DFT results

At the r2SCAN level, intermetallic Sc<sub>4</sub>RuAg<sub>3</sub> (P4/mmm) shows a length of lattice vector a of 3.304 Å, a lattice parameter c of 13.90 Å, a density ρ of 6.615 g cm⁻³, an avg. NN distance r<sub>NN</sub> of 2.882 Å and a min. internuclear distance of 2.782 Å.
At the r²SCAN+SOC level, a (11-20) slab of zirconium tantalum aluminum carbide (Zr<sub>3</sub>Ta<sub>2</sub>AlC<sub>2</sub>) (P3m1) (7.9 Å film) shows a DOS near E<sub>F</sub> (about ±0.2 eV) of 0.660 states/eV per atom.